Formula, Symmetry, System, Theory, Remark, Result
HfO2, Pca21, "N migration by the vacancy mechanism, path: the lowest for long-range travel along one line, on O's site, paired with a vacancy of O, charge +1", DFT (PBEsol), not checked against measurements, migration barrier 1.30 eV
reaction Si3H8* + Cl* → SiH3SiH2SiH2* + HCl* on Ru/Si-terminated CsCl-type RuSi(110), -, -, harmonic transition-state theory on optB88-vdW//rev-vdW-DF2, the same calculation in rev-vdW-DF2 missed its lab check on barriers; an adsorbate has partly split, "base-10 logarithm of the per-site forward rate constant in s⁻¹ at 200 °C and unit coverages 0.4; base-10 logarithm of the per-site forward rate constant in s⁻¹ at 300 °C and unit coverages 2.4; base-10 logarithm of the per-site forward rate constant in s⁻¹ at 400 °C and unit coverages 3.9; log10 of the site-normalized backward rate constant in s⁻¹ at unit coverages, 300 °C 9.0"
diamond-cubic Ge, Fd-3m, "interstitial F next to interstitial O, in its lowest form at each charge", r2SCAN meta-GGA, -, "lowest eigenvalue of the elastic dipole tensor in charge state -1, with the Fermi level at the VBM (positive for lattice expansion) 2.9 eV; intermediate principal component of the defect elastic dipole in charge state -1, Fermi energy at the valence-band maximum, positive for a defect that expands the host 4.0 eV; P_max(q = -1, EF = E_VBM), largest eigenvalue of the elastic dipole tensor (positive = expansion) 15.6 eV"
BHCl(ads) → BCl(ads) + H(ads) on the Ir(111) surface, -, -, rev-vdW-DF2, not checked against measurements, "surface reaction energy ΔE, each adsorbate in its own cell -1.00 eV"
an adlayer of CH on N-terminated ε-TaN(10-11), -, 1.12 nm² cell, rev-vdW-DF2, not checked against measurements; the surface itself rearranges, "average formation energy per adsorbate with respect to CH4 and H2 gases, 11.6 adsorbates/nm² 1.88 eV"
interstitial H atom close to the interface of amorphous HfO2 with single-layer WSe2, -, "0.4 Å into the monolayer WSe2 from interface 1, bonded to 1 O at charge +1, bonded to 1 Hf at charge -1", HSE06+D3(BJ), one site in one model; its depth differs with its charge, "spin-only total magnetic moment of the supercell, charge state +1 0.00 μB; closest-neighbor bond length of the H atom, to O, charge state +1 0.966 angstrom; IAO atomic charge of H for the defect in charge state +1 0.39 e"
amorphous InGaZnO4 with a low mass density of 5.53 g cm⁻³, -, "O atom (bonded to 2 In and 1 Zn; to 3 In and 1 Zn without the defect; 2.68 Å from the defect) at an O vacancy (charge 0; the missing O was bonded to 4 In; nearest metals In at 2.0 Å, In at 2.1 Å, In at 2.5 Å, In at 2.5 Å and Ga at 3.5 Å)", LAK on r²SCAN geometries, such values missed their lab check; a learned potential made the glass, ¹⁷O C_Q 4.35 MHz
otherwise bromine-terminated Si(001) 2x1 surface, -, "reaction Si2H6(g) → Si2H5* + H* (dissociative adsorption) at the two atoms of one dimer (bare Si and bare Si), 2.36 nm² surface cell", r²SCAN+rVV10, -, d(Si–Si) at the TS (bond formed) 2.94 angstrom; TS distance between the H and Si atoms that become bonded 1.59 angstrom; TS bond length of the Si–H bond that is cleaved 1.74 angstrom; lower bound on the imaginary vibrational wavenumber of the transition state 132 cm^-1
c-BN, -, nickel interstitial, HSE06 hybrid DFT, a lower state may be missing; this method missed its lab check on levels, full width at half maximum of the emission band at 300 K for electron capture at charge +1 0.80 eV
the gas-phase reaction Ca(OtBu)2 → Ca(OH)(OtBu) + Me2C=CH2, -, -, PBE0-D3(BJ), not checked against measurements, Δ‡H at 298 K (one step) 256.2 kJ mol⁻¹; entropy of activation at 298 K and 1 bar (one step) 0 J/(mol K)
LaCl3(s), P63/m, etch reaction LaCl3(s) + TMEDA(g) → LaCl3(TMEDA)(g) (TMEDA = tetramethylethylenediamine), RPBE//r²SCAN+rVV10, only r2SCAN+rVV10 has a lab check's verdict, ΔE_rxn per atom removed (overall reaction) 0.16 eV
gas-phase dissociative electron attachment e⁻ + AlCpCl → AlCl + Cp⁻, -, -, ωB97M-V//ωB97X-D3(BJ), not checked against measurements, thermochemical threshold at 0 K -0.33 eV